{"formula": "Nb2AgLiO6", "sg": "R3, #146", "xc": "GGA-PBE", "length of lattice vector a [Å]": 5.351, "c lattice constant [Å]": 15.43, "mass density [g/cm^3]": 5.166, "average nearest-neighbor distance [Å]": 1.975}
{"formula": "indium oxide (In2O3)", "sg": "C2/m, #12", "xc": "GGA-PBEsol", "conduction-band effective mass [mₑ]": 0.15, "lab value": "In2O3 (Ia-3): electron mass = 0.3 m_e (crystalline)"}
{"formula": "Ge4SSeTe2", "case": "2D form, under an in-plane biaxial strain of +0.8%", "xc": "vdW-DF-cx", "E_vac − E_VBM [eV]": 4.54}
{"formula": "HfCrCuSe4", "sg": "P2/m, #10", "xc": "HSE", "magnetization M [μ_B/atom]": 0.43}
{"formula": "HfCdCu2O4", "sg": "I4mm, #107", "xc": "r²SCAN", "E_f [eV/atom]": -1.38}
{"formula": "γ-Fe2SiO4", "sg": "Fd-3m", "case": "+3% biaxial strain in the (001) plane", "xc": "GGA-PBE", "magnetization M [μ_B/atom]": 1.14}
{"formula": "GeSiCSn", "sg": "P3m1, #156", "case": "under biaxial strain of +2.4% in the (0001) plane, other dimensions fixed", "xc": "GGA-PBE", "E(ε) − E(0) [meV/atom]": 14.73, "average in-plane normal stress (+ tensile, − compressive) [GPa]": 4.875}
{"formula": "LaKNBr", "sg": "R3m, #160", "case": "+1.6% (11-20) biaxial strain", "xc": "GGA-PBEsol", "length of lattice vector a [Å]": 3.928, "c lattice constant [Å]": 22.91, "mass density [g/cm^3]": 4.488, "average nearest-neighbor distance [Å]": 2.772, "distance from lanthanum to the closest atom in its first coordination shell [Å]": 2.395, "longest center-to-vertex distance in the La coordination polyhedron [Å]": 2.422}
{"formula": "W2Se3Te", "case": "2D form, uniaxially strained in-plane by +3%, normal to a shortest lattice vector", "xc": "HSE06@PBE", "calculated direct gap E_g,dir [eV]": 1.921}
{"formula": "AsSbSe2Te", "sg": "P2/m", "xc": "rev-vdW-DF2", "remark": "doubtful: the gap is so narrow that the bands may be crossed or inverted", "calculated direct gap E_g,dir [eV]": 0.127}
{"formula": "MoWSb2", "sg": "P-6m2, #187", "xc": "r²SCAN", "average DOS within approximately ±0.2 eV of the Fermi level [states/eV per atom]": 0.429, "Fermi velocity averaged over the Fermi surface [10⁵ m/s]": 5.781}
{"formula": "Cs3Fe2ZnF9", "sg": "P63/mmc", "xc": "r²SCAN", "maximum local spin moment [Bohr magnetons]": 3.690}